Simulation summary

We ran hybrid DFT (HSE06) on Ca4TaN4 (P-1) and found that its theoretical E_gap is 0.96 eV. When MoCrRhIr (Pmmm, orthorhombic) is calculated with r²SCAN + spin-orbit coupling, the orbital moment of Ir for c-axis magnetisation is 0.003 Bohr magnetons.